Computed values

hexagonal ZrRuP was studied in PBEsol (remark: doubtful), where its resistivity ρ at 300 K equals 160.8 micro-ohm cm.

Ti₂AgAl₃ [P3m1, #156] was studied in PBEsol, where its resistivity ρ at 300 K equals 58.1 micro-ohm cm.

Cd₃Cu [Pmm2, #25] (same cell size and shape as Ag₃Cu) was studied in r2SCAN, where its resistivity ρ at 300 K equals 3.6 micro-ohm cm.

Zr₂MoRu [Fm3̄m, #225] was studied in r2SCAN, where its resistivity ρ at 300 K equals 12.6 micro-ohm cm.